Calculated properties

With r²SCAN+U+rVV10, we obtain for the (001) Sr2Ag2O5 surface (No. 33) a surface energy γ of 0.9 J/m². Calculations on the (1-10) surface of C7H2N2S2F3 (P-1) with r²SCAN+rVV10 yield a surface energy γ of 0.2 J/m². Calculations on the (211) Ta2ReOs surface (No. 225) with r2SCAN meta-GGA yield a surface energy γ of 3.1 J/m². Calculations on the (100) Ti4Sn surface (No. 74) with r2SCAN meta-GGA yield a surface energy γ of 1.7 J/m².